Simulation summary

At the HSE06 hybrid DFT level, arsenic replacing silicon at the interface of TiC(111) with 4H-SiC(0001) (3.05×10¹⁴ atoms/cm²) (remark: a lone dopant may differ; an idealized interface; the same calculation in r2SCAN failed its lab check on Si and Ge) shows a shift of the electron barrier (doped less clean) of -0.28 eV.
According to HSE06 hybrid DFT, Si-site Ge at the interface of TiSi2(311) (C54 structure) with silicon (111) (1.3×10¹⁴ atoms/cm²) (remark: an idealized interface; the same calculation in r2SCAN failed its lab check) has a shift of the electron barrier (doped less clean) of -0.01 eV.